Compound & Case & Method & Result \\
\hline
bound reactant pair Rh(acac)(CO)/HF ahead of the gas-phase oxidative addition to RhH(acac)F(CO) & singlet; acac: acetylacetonate & ωB97X-D3(BJ) & r(F–H) of the scissile bond 0.96 Å; Mayer bond order (MBO) of the F–H bond cleaved during the reaction 0.88; Rh–F distance (bond formed in the reaction) 2.25 Å; Mayer bond order of the Rh–F bond formed in the reaction 0.26; Rh–H distance (bond formed in the reaction) 2.34 Å; Mayer bond order of the Rh–H bond formed in the reaction 0.00 \\
TS(PtCl₂(CO)₂ + HF → PtHCl₂F(CO)₂, gas-phase oxidative addition) & on the singlet potential energy surface & ωB97X-D3(BJ) & r(F–H) for the bond being broken 1.38 Å; MBO of the breaking F–H bond 0.30; distance between the Pt and F atoms of the bond being made 2.08 Å; Pt–F Mayer bond order (forming bond) 0.43; distance between the Pt and H atoms of the bond being made 1.62 Å; Pt–H Mayer bond order (forming bond) 0.56 \\
reactant complex of the gas-phase oxidative addition Rh(C2H4)2(acac) + HF → RhH(C2H4)2(acac)F & singlet; acac: acetylacetonate & ωB97X-D3(BJ) & r(F–H) of the scissile bond 0.96 Å; Mayer bond order (MBO) of the F–H bond cleaved during the reaction 0.89; Rh–F distance (bond formed in the reaction) 3.99 Å; Mayer bond order of the Rh–F bond formed in the reaction 0.00; Rh–H distance (bond formed in the reaction) 3.16 Å; Mayer bond order of the Rh–H bond formed in the reaction 0.00 \\
the transition state of the gas-phase oxidative addition Ru(chd)(CO)2 + HF → RuH(chd)F(CO)2 & singlet path; chd: 1,3-cyclohexadiene & ωB97X-D3(BJ) & r(F–H) for the bond being broken 1.43 Å; MBO of the breaking F–H bond 0.24; distance between the Ru and F atoms of the bond being made 2.14 Å; Ru–F Mayer bond order (forming bond) 0.45; distance between the Ru and H atoms of the bond being made 1.60 Å; Ru–H Mayer bond order (forming bond) 0.59 \\